We ran r2SCAN meta-GGA on the (112) surface of ScPd7 (space group I4/mmm) and found that its work function φ is 4.60 eV.
We ran DFT (PBEsol) on KZr2N3 (space group I4/mmm) and found that its magnetic moment is 0.00 μB/atom.
We ran r2SCAN+rVV10 on NaAgAl2(CO3)2(OH)4 (space group C2/m, no. 12) and found that its magnetic moment is 0.00 μB/atom.
We ran r2SCAN+rVV10 on Tl5Cu4Sc10Se4S16 (space group P2/m) and found that its mean atomic volume is 21.6 A^3/atom.